Simulation summary

| Formula | Symmetry | Functional | Mean atomic volume [Å³ per atom] |
|---|---|---|---|
| KWOF₂ | No. 24 | r2SCAN+rVV10 | 14.1 |
| PdZrF₆ | No. 148 | DFT-r2SCAN | 15.4 |
| Rb₃NaSn | No. 166 | DFT-r2SCAN | 59.7 |
| Mg2MnWO6 | P21/c | r2SCAN+U | 10.7 |
| La₂ThAl₃ | No. 194 | DFT-r2SCAN | 27.0 |
| LaCrO₄ | No. 141 | DFT-r2SCAN | 15.0 |
| CsFe₃F₁₀ | No. 123 | r2SCAN+U | 15.4 |
| MnRhZn | No. 107 | DFT-r2SCAN | 13.9 |
| MgNbO3 | R32 | DFT-r2SCAN | 10.9 |
| Mn2Se2S | P-1 | DFT-r2SCAN | 20.4 |
| CoHfF₆ | No. 2 | r2SCAN+U | 15.1 |
| RbScInSe3 | C2/m | DFT-r2SCAN | 34.5 |